[r²SCAN+SOC] Cs2PtF4Cl2 (I4/mmm), -1% uniaxial strain along [001]: strain energy Es = 0.140 meV per atom, stress along the uniaxial loading direction (positive for tension) = -0.199 GPa
[r²SCAN] tetragonal Cu2HgI4, uniaxially strained by +3% along [001]: strain energy Es = 1.434 meV per atom, stress along the uniaxial loading direction (positive for tension) = 0.469 GPa
[PET-MAD-S 1.6+D3(BJ) (machine-learned potential)] post-perovskite MgGeO3 (Cmcm), biaxial ε∥ = +1%, (010) plane: strain energy Es = 2.600 meV per atom, mean biaxial stress (tension positive) = 4.606 GPa
[WC] Mg5ZnO6 (R32), biaxial ε∥ = -0.5%, (0001) plane: strain energy Es = 0.456 meV per atom, mean biaxial stress (tension positive) = -1.295 GPa